Simulation summary

[r²SCAN] H at the Σ11 (113)[1-10] symmetric tilt grain boundary in fcc Cu, one solute atom per 0.85 nm² (remark: not checked against measurements): free-surface segregation energy from an interstitial site in bulk Cu (negative if bound), solute left where the cleavage finds it = -0.78 eV